rev-vdW-DF2 gives the reaction Ru(cymene)(tmm)* → Ru(cyclo[C(C(CH3)2)CHCHC(CH3)CHCH])(tmm)* + H* on Ru(0001) (cymene: p-cymene, tmm: trimethylenemethane) (remark: this method puts whole depositions too far uphill) a reaction energy with each species adsorbed separately of -3.10 eV. rev-vdW-DF2//r2SCAN+rVV10 gives the etch step *MoOF + *F → MoOF2(g) (the Mo is an adatom, and takes F from the terrace) on Mo(110) whose terrace holds 0.9 F atoms per nm² (1.12 nm² supercell) (remark: not checked against measurements) a ΔE to the adsorbed final state, prior to desorption of 0.46 eV.